First-principles data

Task: estimate the r2SCAN+rVV10 result for BiSb3 (bismuth antimonide) in R-3m.
Answer: n(Bi 6s) per atom summed over filled states 1.9, Bi 6s-band center vs. E_F (occupied states) -11.26 eV, n(Bi 6p) per atom summed over filled states 3.0, Bi 6p-band center vs. E_F (occupied states) -3.36 eV, n(Sb 5s) per atom summed over filled states 1.8 and Sb 5s-band center vs. E_F (occupied states) -9.36 eV

Q: What does r2SCAN give for Nd2Zn15Ge2 (neodymium zinc germanide) in R-3m?
A: The L* (CIELAB colour) is 83, the a* is -1, the CIE 1976 b* coordinate is -4 and the chroma in the CIE L*a*b* colour space is 4.

Task: estimate the HSE06 result for Li2CrSnF6 (lithium chromium tin fluoride) in P1.
Answer: theoretical bandgap 4.01 eV

Q: What does r2SCAN+rVV10 give for alpha-AuSe in C2/m?
A: The n(Au 5d) per atom summed over filled states is 9.5, the Au 5d-band center vs. E_F (occupied states) is -3.99 eV, the n(Se 4p) per atom summed over filled states is 4.4 and the Se 4p-band center vs. E_F (occupied states) is -3.52 eV.

Task: estimate the r2SCAN result for the Zr-Ir-Pt-Al compound Zr3Ir2PtAl3 in P-62m.
Answer: avg. Bader vol. (Zr) 13.5 Å3, avg. Bader vol. (Ir) 30.0 Å3, avg. Bader vol. (Pt) 32.1 Å3 and avg. Bader vol. (Al) 8.2 Å3

Task: estimate the r2SCAN result for Gd3Si2O8Br in Ima2.
Answer: DOS effective mass m_d* of the conduction band 24 m₀, effective density of states at the conduction band edge at 300 K 3e+21 cm^-3, energy distance to the next-lowest conduction band with the same spin orientation 0.00 eV, hole effective mass m_p* 2.1 m₀, hole DOS effective mass 4.4 m₀ and effective valence band density of states (300 K) 2.3e+20 cm^-3

Q: What does r2SCAN+U+rVV10 give for V2O3F3 in Cm?
A: The formation energy is -2.59 eV/atom.

Task: estimate the r2SCAN result for SnTa2O6 (tin tantalum oxide) in C2/m.
Answer: m* of holes at 7° from the c-axis 1.1 m₀, m_h* along b 2.4 m₀ and hole effective mass at 7° from the a* axis 4.0 m₀

Q: What does r2SCAN shifted to the HSE06 gap give for PbScO2F in P4mm?
A: The real part of the refractive index at 589 nm with the electric field perpendicular to c is 2.22 and the refractive index n in the crystallographic c direction at λ = 589 nm is 2.08.

Task: estimate the r2SCAN result for the 99Ru Mössbauer spectrum of Hf3Ru4Sb (hafnium ruthenium antimonide) in R-3m.
Answer: ⟨δ⟩ relative to Ru metal -0.37 mm/s

Task: estimate the r2SCAN+rVV10 result for Ta2MoTe2S4 in P3m1.
Answer: D(E_F) with spin-orbit interaction 0.57 per eV per atom

Q: What does r2SCAN+U+rVV10 give for MnInF3 (manganese indium fluoride) in P-1?
A: The avg. Bader vol. (Mn) is 10.5 Å3, the avg. Bader vol. (In) is 26.1 Å3 and the avg. Bader vol. (F) is 14.5 Å3.